Calculated properties

PBEsol run on a single Si adatom on Rh(111) finished: closest Rh separation at the energetically most favourable adsorption site = 2.29 Å, h_ad at the global-minimum site (zero at the clean surface's outermost atom) = 1.67 Å, net Bader charge at the lowest-energy adsorption site = 0.87 e, adatom local spin magnetic moment, magnitude, by Hirshfeld analysis at the energetically most favourable site = 0.00 μ_B, hcp−fcc hollow-site energy difference = -0.104 eV